rhombohedral BaPt$_2$In [#166]; PBEsol; C$_{13}$: 22.67 GPa; C$_{33}$: 87.35 GPa; C$_{44}$: 15.97 GPa; ħω_p (directional average): 4.720 eV; Drude ħω_p (ab-plane component): 5.587 eV; orientation-averaged ρλ product: 17.42 10⁻¹⁶ Ω m²
tetragonal In$_2$PbF$_4$ [#139]; LDA; C$_{13}$: 28.04 GPa; C$_{33}$: 51.35 GPa; C$_{44}$: 22.71 GPa; Poisson's ratio (Voigt–Reuss–Hill average): 0.301
tetragonal CaLaCeZn [#139]; PBEsol; C$_{13}$: 19.12 GPa; C$_{33}$: 24.47 GPa; C$_{44}$: 26.77 GPa; max. atomic spin moment m$_s$: 0.790 μB; Poisson's ratio (Voigt–Reuss–Hill average): 0.263; polycrystalline longitudinal sound velocity: 2.944 km s⁻¹
rhombohedral Lu$_2$OSeF$_2$ [#166]; PBEsol; C$_{13}$: 67.71 GPa; C$_{33}$: 206.9 GPa; C$_{44}$: 63.60 GPa; Poisson's ratio (Voigt–Reuss–Hill average): 0.294; polycrystalline longitudinal sound velocity: 4.676 km s⁻¹; polycrystalline shear wave velocity: 2.526 km s⁻¹
rhombohedral Ga$_5$AlP$_2$As$_4$ [#146]; GAM; C$_{13}$: 21.40 GPa; C$_{33}$: 144.1 GPa; C$_{44}$: 37.07 GPa; Poisson's ratio (Voigt–Reuss–Hill average): 0.209; calculated Vickers hardness (empirical relation): 6.699 GPa; polycrystalline longitudinal sound velocity: 5.245 km s⁻¹
trigonal YTlGeCl$_6$ [#149]; PBEsol; C$_{13}$: 12.63 GPa; C$_{33}$: 14.69 GPa; C$_{44}$: 7.47 GPa; Poisson's ratio (Voigt–Reuss–Hill average): 0.349; polycrystalline longitudinal sound velocity: 2.672 km s⁻¹; polycrystalline shear wave velocity: 1.288 km s⁻¹
ScGaAlN3 [P63mc]; PBEsol; C$_{13}$: 115.1 GPa; C$_{33}$: 275.6 GPa; C$_{44}$: 58.95 GPa; Poisson's ratio (Voigt–Reuss–Hill average): 0.313; polycrystalline longitudinal sound velocity: 7.986 km s⁻¹; polycrystalline shear wave velocity: 4.165 km s⁻¹
AgCu2Pt [P-6m2]; r2SCAN; C$_{13}$: 104.3 GPa; C$_{33}$: 257.2 GPa; C$_{44}$: 38.92 GPa; Poisson's ratio (Voigt–Reuss–Hill average): 0.346; polycrystalline longitudinal sound velocity: 4.342 km s⁻¹; polycrystalline shear wave velocity: 2.105 km s⁻¹
tetragonal Al$_7$NP$_6$ [#119]; PBEsol; C$_{13}$: 72.78 GPa; C$_{33}$: 124.4 GPa; C$_{44}$: 60.99 GPa; Poisson's ratio (Voigt–Reuss–Hill average): 0.281; calculated Vickers hardness (empirical relation): 7.374 GPa; polycrystalline longitudinal sound velocity: 8.041 km s⁻¹
tetragonal VPd$_2$Cu [#123]; HSE06; C$_{13}$: 138.2 GPa; C$_{33}$: 235.3 GPa; C$_{44}$: 93.35 GPa; Poisson's ratio (Voigt–Reuss–Hill average): 0.329; polycrystalline longitudinal sound velocity: 5.189 km s⁻¹; polycrystalline shear wave velocity: 2.618 km s⁻¹
tetragonal NiIn$_2$ [#123]; PBEsol; C$_{13}$: 68.10 GPa; C$_{33}$: 170.9 GPa; C$_{44}$: 33.56 GPa; ħω_p (directional average): 6.643 eV; Drude ħω_p (ab-plane component): 6.619 eV; free-carrier plasma energy in the c direction: 6.690 eV
tetragonal Ti$_2$Ir [#139]; BEEF-vdW; C$_{13}$: 131.9 GPa; C$_{33}$: 250.4 GPa; C$_{44}$: 122.7 GPa; Poisson's ratio (Voigt–Reuss–Hill average): 0.268; polycrystalline longitudinal sound velocity: 5.483 km s⁻¹; polycrystalline shear wave velocity: 3.086 km s⁻¹
tetragonal WPtNi$_2$ [#119]; PBEsol; C$_{13}$: 230.2 GPa; C$_{33}$: 439.5 GPa; C$_{44}$: 150.9 GPa; Poisson's ratio (Voigt–Reuss–Hill average): 0.328; polycrystalline longitudinal sound velocity: 5.234 km s⁻¹; polycrystalline shear wave velocity: 2.647 km s⁻¹
rhombohedral LiCdTeI [#160]; LDA; C$_{13}$: 20.38 GPa; C$_{33}$: 34.08 GPa; C$_{44}$: 5.88 GPa; Poisson's ratio (Voigt–Reuss–Hill average): 0.380; polycrystalline longitudinal sound velocity: 2.841 km s⁻¹; polycrystalline shear wave velocity: 1.251 km s⁻¹
trigonal Mg$_3$Cd$_3$S$_5$Se [#156]; PBEsol; C$_{13}$: 42.13 GPa; C$_{33}$: 85.15 GPa; C$_{44}$: 15.19 GPa; Poisson's ratio (Voigt–Reuss–Hill average): 0.366; polycrystalline longitudinal sound velocity: 4.638 km s⁻¹; polycrystalline shear wave velocity: 2.135 km s⁻¹
tetragonal ordered InP$_{0.8}$As$_{0.2}$ [#119]; PBEsol; C$_{13}$: 50.77 GPa; C$_{33}$: 90.80 GPa; C$_{44}$: 41.18 GPa; Poisson's ratio (Voigt–Reuss–Hill average): 0.292; calculated Vickers hardness (empirical relation): 4.689 GPa; polycrystalline longitudinal sound velocity: 4.621 km s⁻¹